With RPBE, we obtain for Ti substituting for Si at the coincidence interface of Si-terminated CoSi2(111) with Ru(0001) (one solute atom per 0.86 nm², matched at 7:13 surface cells, rotated by 5.2°, Ru strained by 2% and 2%) (remark: not checked against measurements; an idealized interface, with no sites tried inside the Ru) a lowest segregation energy, referenced to a substitutional site in bulk CoSi2 (negative values favour segregation) of -0.49 eV.

With r2SCAN, we obtain for Ag substituting for Co at the coincidence interface of Si-terminated CoSi2(111) with β-Si3N4(0001) (substituting on the most compressed Co site, one solute atom per 0.49 nm², matched at 4:1 surface cells, rotated by 0°, Si3N4 strained by -1.2% and -1.2%) (remark: not checked against measurements; an idealized interface, with no sites tried inside the Si3N4; depends on the coverage, as the cell is narrow) an E_seg relative to a substitutional site in bulk CoSi2 (negative if bound) of 0.01 eV.

Calculations on tungsten substituted for silicon at the coincidence interface between silicon-terminated CoSi2(111) and tantalum-terminated WC-structured TaN(0001) (solute replacing the most open Si atom, one per 0.86 nm², 7:12 surface-cell coincidence, 10.9° rotation, strain on TaN -2.2% and -2.2%) with r2SCAN (remark: not checked against measurements; an idealized interface, with no sites tried inside the TaN; may depend strongly on the coverage) yield an E_seg relative to a substitutional site in bulk CoSi2 (negative if bound) of 1.28 eV.

With r2SCAN, we obtain for Ti replacing Si at the coincidence interface between Si-terminated CoSi2(111) and Si-terminated 3C-SiC(111) (on the highest-compression Si site, 1 solute per 1.10 nm², 9:13 surface-cell ratio, 13.9° in-plane rotation, SiC under 1.5% and 1.5% strain) (remark: not checked against measurements; an idealized interface, with no sites tried inside the SiC) an E_seg relative to a substitutional site in bulk CoSi2 (negative if bound) of 0.41 eV.